Simulation summary

formula; system; method; result
first transition state in the aqueous cleavage of the Si-N bond of SiF3-NHSiH3 (a cluster model of silicon nitride) by HF with HCl; "3 further explicit waters, etchant at 1 mol/L, its parts already together, associative path; at this point: Si-F forms"; ωB97M-V/SMD//B3LYP-D4; "Si(central)–N(leaving) Wiberg index 0.85; intrinsic atomic orbital (IAO) charge on the Si center 2.06 e; charge of the departing N atom in the intrinsic atomic orbital basis -1.22 e; Si-F WBO (bond being formed) 0.05"
second transition state in the aqueous cleavage of the Si-N bond of Si(OH)-NH at a corner of the cage Si4(NH)6, whose other corners bear H (a cluster model of silicon nitride) by H3PO4; "3 further explicit waters, etchant at 1 mol/L, associative path; at this point: Si-N breaks"; ωB97M-V/SMD//B3LYP-D4; "Si(central)–N(leaving) Wiberg index 0.22; intrinsic atomic orbital (IAO) charge on the Si center 1.78 e; charge of the departing N atom in the intrinsic atomic orbital basis -0.98 e"
the third transition state in the aqueous cleavage of the Si-N bond of Si(OH)2-NH in the ring Si(OH)2NH(SiH2NH)2 (a cluster model of silicon nitride) by acid hydrolysis with H3O⁺; "3 further explicit waters, etchant at 1 mol/L, associative path; at this point: Si-N breaks"; ωB97M-V/SMD//B3LYP-D4; "Si(central)–N(leaving) Wiberg index 0.25; intrinsic atomic orbital (IAO) charge on the Si center 1.83 e; charge of the departing N atom in the intrinsic atomic orbital basis -0.97 e"
second intermediate in the aqueous cleavage of the Si-N bond of Si(NH2)3-NHSi(CH3)3 (a cluster model of SiCN) by F⁻; "3 further explicit waters, etchant at 1 mol/L, associative path; at this point: adduct"; ωB97M-V/SMD//B3LYP-D4; "Si(central)–N(leaving) Wiberg index 0.41; intrinsic atomic orbital (IAO) charge on the Si center 1.75 e; charge of the departing N atom in the intrinsic atomic orbital basis -0.94 e; bond order (Wiberg) of the new Si–F linkage 0.46"
first transition state in the aqueous cleavage of the Si-N bond of Si(NH2)2F-NHSiH3 (a cluster model of silicon nitride) by F⁻; "3 further explicit waters, etchant at 1 mol/L, associative path; at this point: Si-O forms and H transfer"; ωB97M-V/SMD//B3LYP-D4; "Si(central)–N(leaving) Wiberg index 0.72; intrinsic atomic orbital (IAO) charge on the Si center 1.80 e; charge of the departing N atom in the intrinsic atomic orbital basis -1.20 e; Si-O WBO (bond being formed) 0.26"
second intermediate species in Si–N bond rupture via H2SO4 attack on Si(NH2)2(OH)-NHSiH3 (a molecular model of silicon nitride) in water; "3 further explicit waters, etchant at 1 mol/L, its parts already together, associative path; at this point: adduct"; ωB97M-V/SMD//B3LYP-D4; "Si(central)–N(leaving) Wiberg index 0.69; intrinsic atomic orbital (IAO) charge on the Si center 1.75 e; charge of the departing N atom in the intrinsic atomic orbital basis -1.20 e"
TS3 for Si–N cleavage in Si(OH)2F-NHSiH3 (Si3N4 cluster model) by HF2⁻ in water; "3 further explicit waters, etchant at 1 mol/L, associative path; at this point: Si-N breaks"; ωB97M-V/SMD//B3LYP-D4; "Si(central)–N(leaving) Wiberg index 0.22; intrinsic atomic orbital (IAO) charge on the Si center 1.98 e; charge of the departing N atom in the intrinsic atomic orbital basis -0.98 e"
second intermediate species in Si–N bond rupture via H3PO4 attack on Si(NH2)(OH)2-NH2 (a molecular model of silicon nitride) in water; "3 further explicit waters, etchant at 1 mol/L, associative path; at this point: adduct"; ωB97M-V/SMD//B3LYP-D4; "Si(central)–N(leaving) Wiberg index 0.47; intrinsic atomic orbital (IAO) charge on the Si center 1.85 e; charge of the departing N atom in the intrinsic atomic orbital basis -0.77 e"
first intermediate on the aqueous Si–N cleavage pathway for H3PO4-assisted water attack on the silicon nitride cluster Si(OH)3-N(SiH3)2; "3 further explicit waters, etchant at 1 mol/L, associative path; at this point: adduct"; ωB97M-V/SMD//B3LYP-D4; "Si(central)–N(leaving) Wiberg index 0.41; intrinsic atomic orbital (IAO) charge on the Si center 1.85 e; charge of the departing N atom in the intrinsic atomic orbital basis -1.09 e"
intermediate 1 for Si-N scission in Si(NHSiH3)2F-NHSiH3 (Si3N4 cluster model) by aqueous NH2O⁻; "3 further explicit waters, etchant at 1 mol/L, associative path; at this point: adduct"; ωB97M-V/SMD//B3LYP-D4; "Si(central)–N(leaving) Wiberg index 0.72; intrinsic atomic orbital (IAO) charge on the Si center 1.75 e; charge of the departing N atom in the intrinsic atomic orbital basis -1.17 e; bond order (Wiberg) of the new Si–O linkage 0.52"
third transition state in the aqueous cleavage of the Si-N bond of SiF3-N(SiH3)2 (a cluster model of silicon nitride) by HF2⁻ with NH4⁺; "3 further explicit waters, etchant at 1 mol/L, its parts already together, associative path; at this point: 2 H transfers"; ωB97M-V/SMD//B3LYP-D4; "Si(central)–N(leaving) Wiberg index 0.54; intrinsic atomic orbital (IAO) charge on the Si center 1.94 e; charge of the departing N atom in the intrinsic atomic orbital basis -1.30 e"
fourth transition state in the aqueous cleavage of the Si-N bond of Si(NHSiH3)(NH2)2-NHSiH3 (a cluster model of silicon nitride) by HF; "3 further explicit waters, etchant at 1 mol/L, associative path; at this point: Si-N breaks"; ωB97M-V/SMD//B3LYP-D4; "Si(central)–N(leaving) Wiberg index 0.15; intrinsic atomic orbital (IAO) charge on the Si center 1.82 e; charge of the departing N atom in the intrinsic atomic orbital basis -1.00 e"
fourth transition state in the aqueous cleavage of the Si-N bond of Si(NH2)(OH)2-NH2 (a cluster model of silicon nitride) by water (helped by H3PO4); "3 further explicit waters, etchant at 1 mol/L, associative path; at this point: Si-N breaks"; ωB97M-V/SMD//B3LYP-D4; "Si(central)–N(leaving) Wiberg index 0.11; intrinsic atomic orbital (IAO) charge on the Si center 1.91 e; charge of the departing N atom in the intrinsic atomic orbital basis -0.85 e"
second transition state in the aqueous cleavage of the Si-N bond of Si(NH2)3-NH2 (a cluster model of silicon nitride) by HF with H3PO4; "3 further explicit waters, etchant at 1 mol/L, its parts already together, associative path; at this point: H transfer"; ωB97M-V/SMD//B3LYP-D4; "Si(central)–N(leaving) Wiberg index 0.45; intrinsic atomic orbital (IAO) charge on the Si center 1.81 e; charge of the departing N atom in the intrinsic atomic orbital basis -0.78 e"
transition state 2 of the aqueous Si(NHSiH3)2(NH2)-NHSiH3 + H3PO4 reaction (Si-N cleavage, silicon nitride cluster model); "3 further explicit waters, etchant at 1 mol/L, associative path; at this point: H transfer"; ωB97M-V/SMD//B3LYP-D4; "Si(central)–N(leaving) Wiberg index 0.61; intrinsic atomic orbital (IAO) charge on the Si center 1.71 e; charge of the departing N atom in the intrinsic atomic orbital basis -1.08 e"
fifth intermediate in the aqueous cleavage of the Si-N bond of Si(NH2)3-NHSiH3 (a cluster model of silicon nitride) by water (helped by NH4⁺); "3 further explicit waters, etchant at 1 mol/L, associative path; at this point: adduct"; ωB97M-V/SMD//B3LYP-D4; "Si(central)–N(leaving) Wiberg index 0.39; intrinsic atomic orbital (IAO) charge on the Si center 1.71 e; charge of the departing N atom in the intrinsic atomic orbital basis -0.94 e; bond order (Wiberg) of the new Si–O linkage 0.84"
the second transition state in the aqueous cleavage of the Si-N bond of Si(NH2)3-N(CH3)2 (a cluster model of SiCN) by OH⁻; "3 further explicit waters, etchant at 1 mol/L, associative path; at this point: H transfer"; ωB97M-V/SMD//B3LYP-D4; "Si(central)–N(leaving) Wiberg index 0.47; intrinsic atomic orbital (IAO) charge on the Si center 1.69 e; charge of the departing N atom in the intrinsic atomic orbital basis -0.59 e"
TS1 for H2SO4-assisted Si–N hydrolysis of Si(OH)3-NH2 (Si3N4 cluster model) in water; "3 further explicit waters, etchant at 1 mol/L, its parts already together, associative path; at this point: Si-O forms"; ωB97M-V/SMD//B3LYP-D4; "Si(central)–N(leaving) Wiberg index 0.52; intrinsic atomic orbital (IAO) charge on the Si center 1.90 e; charge of the departing N atom in the intrinsic atomic orbital basis -0.78 e; Si-O WBO (bond being formed) 0.22"
second intermediate in the aqueous cleavage of the Si-N bond of Si(NHSiH3)2F-NHSiH3 (a cluster model of silicon nitride) by HF with HCl; "3 further explicit waters, etchant at 1 mol/L, its parts already together, associative path; at this point: adduct"; ωB97M-V/SMD//B3LYP-D4; "Si(central)–N(leaving) Wiberg index 0.56; intrinsic atomic orbital (IAO) charge on the Si center 1.86 e; charge of the departing N atom in the intrinsic atomic orbital basis -0.95 e"
fourth intermediate in the aqueous cleavage of the Si-N bond of Si(NH2)2F-NHSiH3 (a cluster model of silicon nitride) by water (helped by H2PO4⁻); "3 further explicit waters, etchant at 1 mol/L, associative path; at this point: adduct"; ωB97M-V/SMD//B3LYP-D4; "Si(central)–N(leaving) Wiberg index 0.81; intrinsic atomic orbital (IAO) charge on the Si center 1.84 e; charge of the departing N atom in the intrinsic atomic orbital basis -1.19 e; bond order (Wiberg) of the new Si–O linkage 0.74"
TS2 for cleavage of the Si–N bond of the SiCN model cluster Si(CH3)2(NH2)-NHSiH3 by HF in water; "3 further explicit waters, etchant at 1 mol/L, associative path; at this point: H transfer"; ωB97M-V/SMD//B3LYP-D4; "Si(central)–N(leaving) Wiberg index 0.52; intrinsic atomic orbital (IAO) charge on the Si center 1.65 e; charge of the departing N atom in the intrinsic atomic orbital basis -1.02 e"
fifth intermediate in the aqueous cleavage of the Si-N bond of Si(NH2)2F-NHSiH3 (a cluster model of silicon nitride) by H3PO4; "2 further explicit waters, etchant at 1 mol/L, associative path; at this point: adduct"; ωB97M-V/SMD//B3LYP-D4; "Si(central)–N(leaving) Wiberg index 0.45; intrinsic atomic orbital (IAO) charge on the Si center 1.82 e; charge of the departing N atom in the intrinsic atomic orbital basis -0.92 e"
third intermediate in the aqueous cleavage of the Si-N bond of SiH2(NH2)-NHSiH3 (a cluster model of hydrogen-rich nitride or polysilazane) by water; "3 further explicit waters, in pure water, associative path; at this point: adduct"; ωB97M-V/SMD//B3LYP-D4; "Si(central)–N(leaving) Wiberg index 0.36; intrinsic atomic orbital (IAO) charge on the Si center 1.26 e; charge of the departing N atom in the intrinsic atomic orbital basis -0.94 e; bond order (Wiberg) of the new Si–O linkage 0.90"
intermediate in the aqueous cleavage of the Si-N bond of Si(OSiH3)2(OH)-NHSiH3 (a cluster model of silicon oxynitride) by HF with H3O⁺; "3 further explicit waters, etchant at 1 mol/L, its parts already together, associative path; at this point: adduct"; ωB97M-V/SMD//B3LYP-D4; "Si(central)–N(leaving) Wiberg index 0.43; intrinsic atomic orbital (IAO) charge on the Si center 1.90 e; charge of the departing N atom in the intrinsic atomic orbital basis -0.93 e; bond order (Wiberg) of the new Si–F linkage 0.51"
second intermediate in the aqueous cleavage of the Si-N bond of SiF2-NH in the ring SiF2NH(SiH2NH)2 (a cluster model of silicon nitride) by HF2⁻; "3 further explicit waters, etchant at 1 mol/L, associative path; at this point: adduct"; ωB97M-V/SMD//B3LYP-D4; "Si(central)–N(leaving) Wiberg index 0.42; intrinsic atomic orbital (IAO) charge on the Si center 1.89 e; charge of the departing N atom in the intrinsic atomic orbital basis -0.94 e; bond order (Wiberg) of the new Si–O linkage 0.48"
the third transition state in the aqueous cleavage of the Si-N bond of Si(OH)3-NH2 (a cluster model of silicon nitride) by acid hydrolysis with H3O⁺; "4 further explicit waters, etchant at 1 mol/L, associative path; at this point: Si-N breaks"; ωB97M-V/SMD//B3LYP-D4; "Si(central)–N(leaving) Wiberg index 0.17; intrinsic atomic orbital (IAO) charge on the Si center 1.92 e; charge of the departing N atom in the intrinsic atomic orbital basis -0.83 e"
the first transition state in the aqueous cleavage of the Si-N bond of Si(NH2)3-NH2 (a cluster model of silicon nitride) by OH⁻; "3 further explicit waters, etchant at 1 mol/L, associative path; at this point: Si-O forms"; ωB97M-V/SMD//B3LYP-D4; "Si(central)–N(leaving) Wiberg index 0.74; intrinsic atomic orbital (IAO) charge on the Si center 1.70 e; charge of the departing N atom in the intrinsic atomic orbital basis -1.02 e; Si-O WBO (bond being formed) 0.18"
sixth intermediate in the aqueous cleavage of the Si-N bond of Si(NH2)2F-NHSiH3 (a cluster model of silicon nitride) by water (helped by H2SO4); "3 further explicit waters, etchant at 1 mol/L, its parts already together, associative path; at this point: adduct"; ωB97M-V/SMD//B3LYP-D4; "Si(central)–N(leaving) Wiberg index 0.51; intrinsic atomic orbital (IAO) charge on the Si center 1.87 e; charge of the departing N atom in the intrinsic atomic orbital basis -0.95 e; bond order (Wiberg) of the new Si–O linkage 0.83"
the intermediate in the aqueous cleavage of the Si-N bond of Si(OH)-NH at a corner of the cage Si4(NH)6, whose other corners bear H (a cluster model of silicon nitride) by HF; "3 further explicit waters, etchant at 1 mol/L, associative path; at this point: adduct"; ωB97M-V/SMD//B3LYP-D4; "Si(central)–N(leaving) Wiberg index 0.37; intrinsic atomic orbital (IAO) charge on the Si center 1.80 e; charge of the departing N atom in the intrinsic atomic orbital basis -0.95 e; bond order (Wiberg) of the new Si–F linkage 0.50"
seventh transition state in the aqueous cleavage of the Si-N bond of Si(NH2)2F-NHSiH3 (a cluster model of silicon nitride) by NH2OH (by its O); "3 further explicit waters, etchant at 1 mol/L, associative path; at this point: H transfer"; ωB97M-V/SMD//B3LYP-D4; "Si(central)–N(leaving) Wiberg index 0.41; intrinsic atomic orbital (IAO) charge on the Si center 1.80 e; charge of the departing N atom in the intrinsic atomic orbital basis -0.92 e"
the first transition state in the aqueous cleavage of the Si-N bond of SiF3-N(SiH3)2 (a cluster model of silicon nitride) by NH2OH (by its O); "3 further explicit waters, etchant at 1 mol/L, associative path; at this point: Si-O forms and H transfer"; ωB97M-V/SMD//B3LYP-D4; "Si(central)–N(leaving) Wiberg index 0.81; intrinsic atomic orbital (IAO) charge on the Si center 2.02 e; charge of the departing N atom in the intrinsic atomic orbital basis -1.35 e; Si-O WBO (bond being formed) 0.15"
the first intermediate in the aqueous cleavage of the Si-N bond of Si(NH2)2F-NHSiH3 (a cluster model of silicon nitride) by acid hydrolysis with H3O⁺; "2 further explicit waters, etchant at 1 mol/L, associative path; at this point: adduct"; ωB97M-V/SMD//B3LYP-D4; "Si(central)–N(leaving) Wiberg index 0.80; intrinsic atomic orbital (IAO) charge on the Si center 1.83 e; charge of the departing N atom in the intrinsic atomic orbital basis -1.19 e; bond order (Wiberg) of the new Si–O linkage 0.41"